Simulation summary

According to r2SCAN+rVV10, BiPtTiO6 (space group C2) has a magnetic moment of 0.00 μB per atom.
At the r2SCAN meta-GGA level, VFeRuGe (space group F-43m) shows a largest atomic moment of 2.24 μB, a magnetisation of 0.00 T, a size of the spin polarisation at Fermi level of 0.00 % and a lead of parallel spins over the best other order of -198 meV per magnetic atom.
According to r2SCAN meta-GGA, Zr2VBi (space group #140) has a shear modulus of 46 GPa and a Young's modulus of 117 GPa.
According to r2SCAN+DMFT at 600 K, paramagnetic, La2CoN2 (space group #139) (double counting: following, bands: r2scan, kelvin: 600) has a paramagnet's gap by DMFT of 0.0 eV, a paramagnet's largest lasting local moment along one axis by DMFT of 1.10 μB and a largest instantaneous local moment along one axis by DMFT of 1.68 μB.
At the r2SCAN meta-GGA level, Cr2Zn (space group Cmme) shows a volume of 13.5 Å³ per atom.
According to GGA-PBEsol, IrO2 (space group P42/mnm) has a bulk modulus of 299 GPa.
According to r2SCAN meta-GGA, BaLaV4As4 (space group #123) has a volume of 20.9 Å³ per atom.
According to r2SCAN+rVV10, Ge2SiS6 (space group #15) has a formation energy of -0.51 eV per atom.
At the r2SCAN meta-GGA level, BaSrIn2Se5 (space group #36) shows a theoretical least direct gap of 1.60 eV.
At the r2SCAN+rVV10 level, Ni3P2 (space group #63) (treated as non-magnetic) shows a density of 6.43 g/cm³, a cohesive energy of 4.78 eV/atom and a states at Fermi level of 0.555 per eV per atom.
At the r2SCAN+rVV10 level, SnSb2O7 (space group #20) shows a density of 6.80 g/cm³, an energy above competing phases of 9 meV/atom and a cohesive energy of 4.52 eV/atom.
At the r2SCAN+U level, Ca8Ti5Re3O24 (space group #2) shows a volume of 11.4 Å³ per atom.
At the r2SCAN+rVV10 level, VNi3P3 (space group #12) shows a theoretical band gap of 0.00 eV.
According to r2SCAN meta-GGA, TiCr2Al (space group #225) has a volume of 14.7 Å³ per atom.
At the HSE06 hybrid DFT level, Ba3Ca4Gd3Lu3NiTe12 (space group #146) shows a theoretical least direct gap of 0.45 eV.
At the r2SCAN meta-GGA level, Li6Ni2CuN3 (space group #148) shows a density of 3.45 g/cm³, an energy above competing phases of 11 meV/atom, a cohesive energy of 3.47 eV/atom and a states at Fermi level of 0.03 per eV per atom.
According to r2SCAN meta-GGA, Zr7B8N3 (space group #160) has a magnetic moment of 0.00 μB per atom.
According to r2SCAN+rVV10, Mg2Sc2Te5 (space group P-3m1) has a density of 4.50 g/cm³, an energy above competing phases of 207 meV/atom, a cohesive energy of 3.78 eV/atom and a states at Fermi level of 0.42 per eV per atom.
According to r2SCAN+U, Tl2NiGeO5 (space group #10) (remark: the magnetic order is undecided) has a largest atomic moment of 0.81 μB, a magnetisation of 0.00 T, a size of the spin polarisation at Fermi level of 0.00 % and a lead of parallel spins over the best other order of -4 meV per magnetic atom.
At the r2SCAN+rVV10 level, PtMoO5 (space group #63) shows a magnetic moment of 0.00 μB per atom.
According to r2SCAN+U fit to orders, Monte Carlo, Sr2Ni2O5 (space group #55) has a Curie temperature by the fit to orders of 463 K.
At the PBEsol+DMFT at 600 K with a fixed double counting, paramagnetic level, Nb15Fe16Sb16 (space group #217) (double counting: fixed, bands: pbesol, kelvin: 600) shows a paramagnet's gap by DMFT of 0.0 eV, a mass enhancement by DMFT of 1.68, an electronic heat capacity coefficient γ by DMFT, per formula unit of 108.5 mJ/(mol K²), a paramagnet's largest lasting local moment along one axis by DMFT of 0.57 μB and a largest instantaneous local moment along one axis by DMFT of 1.78 μB.
According to r2SCAN meta-GGA, α-trizinc divanadate has a formation energy of -2.15 eV per atom.
At the r2SCAN+rVV10 level, SnMoN2 (space group #31) shows a volume of 13.8 Å³ per atom.
At the r2SCAN meta-GGA level, the (110) face of Y3ThFe6Rh2Ge8 (space group #8) shows a surface energy of 1.43 J/m².
At the r2SCAN meta-GGA level, LaScHfO5 (space group #12) shows a formation energy of -3.67 eV per atom.
According to r2SCAN+rVV10, KTlHg2Te4 (space group #121) has a formation energy of -0.29 eV per atom.
According to r2SCAN meta-GGA, CaPtGa2O5 (space group #63) has a density of 6.01 g/cm³, an energy above competing phases of 47 meV/atom and a cohesive energy of 5.06 eV/atom.
According to r2SCAN meta-GGA, TiWSn2 (space group I4/mmm) has a density of 8.83 g/cm³, an energy above competing phases of 263 meV/atom, a cohesive energy of 4.72 eV/atom and a states at Fermi level of 0.68 per eV per atom.
At the PBEsol+DMFT at 600 K with a fixed double counting level, Tl2ScTiTe4 (space group P2/m) (double counting: fixed, kelvin: 600) shows a magnetic ions' share of the states at the poorer edge of the gap by DMFT, taken as 0 if there is no gap or a wide band sets it of 0.00 %.
At the r2SCAN meta-GGA level, YFePdAs2 (space group #156) shows a volume of 19.4 Å³ per atom.
According to PBEsol+DMFT at 600 K with J = 0.48 eV and a fixed double counting, paramagnetic, Ti3CrCo6Si2 (space group #156) (j: 0.48, double counting: fixed, bands: pbesol, kelvin: 600) has a paramagnet's gap by DMFT of 0.0 eV, a paramagnet's largest lasting local moment along one axis by DMFT of 1.64 μB and a largest instantaneous local moment along one axis by DMFT of 2.47 μB.